Computed values

Within DFT (r2SCAN), an O atom (bonded to 1 In, 1 Ga and 1 Zn; to 1 In, 1 Ga and 2 Zn without the defect; 2.88 Å from the defect) at an O vacancy holding one H (charge +1; as H on metal; the missing O was bonded to 1 In and 2 Zn; nearest metals Zn at 1.8 Å, In at 2.0 Å, Zn at 2.8 Å, Zn at 2.9 Å and Zn at 3.0 Å) in amorphous InGaZnO_x (In/Ga/Zn molar ratio 1/1/2) (remark: such values missed their lab check; a learned potential made the glass) is found to have a NQCC C_Q for ¹⁷O of 5.37 MHz and an asymmetry η_Q of the quadrupole coupling tensor of 0.43.
Within HSE06 on r2SCAN geometries, an O atom (bonded to 1 Ga and 2 Zn at 1.84 to 1.92 Å) in a-GaZnO (Ga:Zn = 1:2) (no defects, quench #1) (remark: such values missed their lab check; a learned potential made the glass) is found to have a NQCC C_Q for ¹⁷O of 3.79 MHz.
Within r2SCAN with semicore states, an O atom (bonded to 3 In and 2 Zn at 2.06 to 2.54 Å) in a-InZnO (In:Zn = 1:2) (no defects, quench #2) (remark: such values missed their lab check; a learned potential made the glass) is found to have a NQCC C_Q for ¹⁷O of -1.39 MHz.
An O atom (bonded to 3 In and 1 Ga at 1.81 to 2.38 Å) in a-InGaZnO4 at a low density of 5.53 g/cm³ (no defects, quench #3) was studied in DFT (r2SCAN) (remark: such values missed their lab check; a learned potential made the glass), where its NQCC C_Q for ¹⁷O equals -3.73 MHz and its asymmetry η_Q of the quadrupole coupling tensor equals 0.38.
Within LAK on r2SCAN geometries, an O atom (bonded to 4 In; 2.78 Å from the defect) at an O vacancy (charge 0; the missing O was bonded to 3 In; nearest metals In at 1.9 Å, In at 2.0 Å, In at 2.3 Å, In at 3.5 Å and In at 3.8 Å) in amorphous In-Ga-Zn oxide (In:Ga:Zn = 10:1:1) (remark: such values missed their lab check; a learned potential made the glass; it may ionize in a larger cell) is found to have a NQCC C_Q for ¹⁷O of -2.09 MHz.
An O atom (bonded to 1 In and 3 Zn at 1.84 to 2.54 Å) in amorphous In-Zn oxide (In:Zn = 1:5) (defect-free, quenched sample 2) was studied in DFT (r2SCAN) (remark: such values missed their lab check; a learned potential made the glass), where its NQCC C_Q for ¹⁷O equals -2.53 MHz and its asymmetry η_Q of the quadrupole coupling tensor equals 0.59.
An O atom (bonded to 4 In at 2.06 to 2.27 Å) in amorphous-phase In2O3 (no defects, quench #3) was studied in DFT (r2SCAN) (remark: such values missed their lab check; a learned potential made the glass), where its NQCC C_Q for ¹⁷O equals 2.34 MHz and its asymmetry η_Q of the quadrupole coupling tensor equals 0.66.
An O atom (bonded to 4 In at 2.12 to 2.36 Å) in amorphous In-Zn oxide (In:Zn = 5:1) (defect-free, quenched sample 1) was studied in r2SCAN with semicore states (remark: such values missed their lab check; a learned potential made the glass), where its NQCC C_Q for ¹⁷O equals 2.84 MHz.
An O atom (bonded to 1 In, 1 Ga and 1 Zn at 1.85 to 2.12 Å) in amorphous In-Ga-Zn oxide (In:Ga:Zn = 2:1:3) (defect-free, quenched sample 1) was studied in LAK on r2SCAN geometries (remark: such values missed their lab check; a learned potential made the glass), where its NQCC C_Q for ¹⁷O equals 4.10 MHz.
An O atom (bonded to 5 Zn; to 4 Zn without the defect; 2.84 Å from the defect) at interstitial H (charge -1; as H on metal; nearest metals Zn at 1.7 Å, Zn at 1.7 Å, Zn at 2.6 Å, Zn at 2.6 Å and Zn at 2.7 Å) in a-InZnO (In:Zn = 1:3) was studied in LAK on r2SCAN geometries (remark: such values missed their lab check; a learned potential made the glass; usually not the lowest form at this charge; the sign means little, as η is near 1), where its NQCC C_Q for ¹⁷O equals 1.78 MHz.
An O atom (bonded to 1 In, 1 Ga and 2 Zn at 1.87 to 2.30 Å) in amorphous InGaZnO_x (In/Ga/Zn molar ratio 3/1/2) (no defects, quench #1) was studied in DFT (r2SCAN) (remark: such values missed their lab check; a learned potential made the glass; the sign means little, as η is near 1), where its NQCC C_Q for ¹⁷O equals 2.81 MHz and its asymmetry η_Q of the quadrupole coupling tensor equals 0.91.
An O atom (bonded to 1 In, 1 Ga and 2 Zn; 2.90 Å from the defect) at interstitial H (charge +1; as a hydroxyl; nearest metals Zn at 2.3 Å, Ga at 2.5 Å, Zn at 2.5 Å, In at 2.6 Å and Zn at 2.9 Å) in amorphous InGaZnO_x (In/Ga/Zn molar ratio 1/1/4) was studied in DFT (r2SCAN) (remark: such values missed their lab check; a learned potential made the glass; includes a lasting rearrangement of the glass), where its NQCC C_Q for ¹⁷O equals -3.23 MHz and its asymmetry η_Q of the quadrupole coupling tensor equals 0.17.
An O atom (bonded to 3 In at 2.04 to 2.13 Å) in amorphous InGaZnO_x (In/Ga/Zn molar ratio 2/2/1) (no defects, quench #4) was studied in DFT (r2SCAN) (remark: such values missed their lab check; a learned potential made the glass), where its NQCC C_Q for ¹⁷O equals 3.88 MHz and its asymmetry η_Q of the quadrupole coupling tensor equals 0.81.
Within LAK on r2SCAN geometries, an O atom (bonded to 1 In, 1 Ga and 2 Zn at 1.93 to 2.32 Å) in amorphous InGaZnO_x (In/Ga/Zn molar ratio 1/3/2) (no defects, quench #1) (remark: such values missed their lab check; a learned potential made the glass) is found to have a NQCC C_Q for ¹⁷O of -4.17 MHz.
An O atom (bonded to 2 Ga and 2 Zn at 1.83 to 2.49 Å) in amorphous InGaZnO_x (In/Ga/Zn molar ratio 5/1/6) (no defects, quench #3) was studied in r2SCAN with semicore states (remark: such values missed their lab check; a learned potential made the glass), where its NQCC C_Q for ¹⁷O equals 4.70 MHz.
Within DFT (r2SCAN), an O atom (bonded to 2 In, 1 Ga and 1 Zn; 3.13 Å from the defect) at an O vacancy holding two H (charge 0; as two H on metals; the missing O was bonded to 1 In, 1 Ga and 1 Zn; nearest metals Zn at 1.5 Å, Ga at 2.0 Å, In at 2.2 Å, Ga at 2.8 Å and Zn at 3.7 Å) in amorphous InGaZnO_x (In/Ga/Zn molar ratio 2/1/1) (remark: such values missed their lab check; a learned potential made the glass) is found to have a NQCC C_Q for ¹⁷O of 2.52 MHz and an asymmetry η_Q of the quadrupole coupling tensor of 0.43.